Computed values

[PBE] As1 Ca3 Sb1 (No. 25), (001) in-plane biaxial strain of +2%, no out-of-plane cell relaxation (remark: without LO-TO splitting): maximum zone-center phonon frequency (no LO-TO splitting) = 228 cm⁻¹